DFT results

Compound & Symmetry & Theory & Result \\
\hline
monoclinic AuCu2RbS2 & C2/m & r2SCAN+rVV10 & Rb 4p orbital occupancy per atom 6.0; centroid of the occupied Rb 4p PDOS (E_VBM = 0) -11.15 eV; Cu 3d orbital occupancy per atom 9.7; centroid of the occupied Cu 3d PDOS (E_VBM = 0) -2.33 eV; Au 5d orbital occupancy per atom 9.6; centroid of the occupied Au 5d PDOS (E_VBM = 0) -4.14 eV \\
orthorhombic NdPS & Pnma & DFT (r2SCAN) & Nd 5d orbital occupancy per atom 1.9; P 3p orbital occupancy per atom 3.5; S 3p orbital occupancy per atom 4.7; centroid of the occupied S 3p PDOS (E_VBM = 0) -2.63 eV \\
ScCo2B2C & I4/mmm & DFT (r2SCAN) & Sc 3d orbital occupancy per atom 1.7; centre of gravity of the occupied Sc 3d states with respect to the Fermi energy -3.15 eV; Co 3d orbital occupancy per atom 7.8; centre of gravity of the occupied Co 3d states with respect to the Fermi energy -2.26 eV; B 2p orbital occupancy per atom 2.7; centre of gravity of the occupied B 2p states with respect to the Fermi energy -4.64 eV \\
tetragonal BrCaCl2Rb & P4mm & r2SCAN+rVV10 & Rb 4p orbital occupancy per atom 6.0; centroid of the occupied Rb 4p PDOS (E_VBM = 0) -9.02 eV; Br 4p orbital occupancy per atom 5.8; centroid of the occupied Br 4p PDOS (E_VBM = 0) -0.81 eV; Cl 3p orbital occupancy per atom 5.8; centroid of the occupied Cl 3p PDOS (E_VBM = 0) -1.26 eV \\
C4H6B12Cs2I12N2 & C2/m & r2SCAN+rVV10 & Cs 5p orbital occupancy per atom 6.0; centroid of the occupied Cs 5p PDOS (E_VBM = 0) -7.39 eV; B 2p orbital occupancy per atom 2.0; centroid of the occupied B 2p PDOS (E_VBM = 0) -4.67 eV; C 2p orbital occupancy per atom 2.7; centroid of the occupied C 2p PDOS (E_VBM = 0) -5.57 eV \\
tetragonal BaMgRhSi & P4/nmm & DFT (r2SCAN) & Ba 5p orbital occupancy per atom 6.0; centre of gravity of the occupied Ba 5p states with respect to the Fermi energy -14.03 eV; Rh 4d orbital occupancy per atom 8.4; centre of gravity of the occupied Rh 4d states with respect to the Fermi energy -3.15 eV; Si 3p orbital occupancy per atom 3.1; centre of gravity of the occupied Si 3p states with respect to the Fermi energy -2.97 eV \\
orthorhombic Rh3Sc2Ti & Cmmm & DFT (r2SCAN) & Sc 3d orbital occupancy per atom 1.8; centre of gravity of the occupied Sc 3d states with respect to the Fermi energy -2.94 eV; Ti 3d orbital occupancy per atom 2.7; centre of gravity of the occupied Ti 3d states with respect to the Fermi energy -2.85 eV; Rh 4d orbital occupancy per atom 8.4; centre of gravity of the occupied Rh 4d states with respect to the Fermi energy -3.26 eV \\
orthorhombic Cu3NbSe2Te2 & Cmm2 & r2SCAN+rVV10 & Cu 3d orbital occupancy per atom 9.7; centroid of the occupied Cu 3d PDOS (E_VBM = 0) -2.54 eV; Nb 4d orbital occupancy per atom 4.3; centroid of the occupied Nb 4d PDOS (E_VBM = 0) -3.00 eV; Te 5s orbital occupancy per atom 1.8; centroid of the occupied Te 5s PDOS (E_VBM = 0) -11.38 eV \\
tetragonal In2LaMg4 & P42/mnm & DFT (r2SCAN) & La 5d orbital occupancy per atom 2.3; centre of gravity of the occupied La 5d states with respect to the Fermi energy -1.57 eV; La 4f orbital occupancy per atom 0.1; centre of gravity of the occupied La 4f states with respect to the Fermi energy -1.12 eV; In 5s orbital occupancy per atom 1.5; centre of gravity of the occupied In 5s states with respect to the Fermi energy -5.78 eV \\
orthorhombic BrOTl & Pmmn & r2SCAN+rVV10 & O 2p orbital occupancy per atom 4.9; centroid of the occupied O 2p PDOS (E_VBM = 0) -1.92 eV \\
rhombohedral SSn3Te4Y8 & R-3m & r2SCAN+rVV10 & Y 4d orbital occupancy per atom 2.0; centre of gravity of the occupied Y 4d states with respect to the Fermi energy -2.97 eV; Sn 5s orbital occupancy per atom 1.3; centre of gravity of the occupied Sn 5s states with respect to the Fermi energy -7.56 eV; Sn 5p orbital occupancy per atom 3.2; centre of gravity of the occupied Sn 5p states with respect to the Fermi energy -1.88 eV \\
hexagonal CoNb6Sn2 & P-62m & DFT (r2SCAN) & Sn 5p orbital occupancy per atom 2.8; centre of gravity of the occupied Sn 5p states with respect to the Fermi energy -3.26 eV \\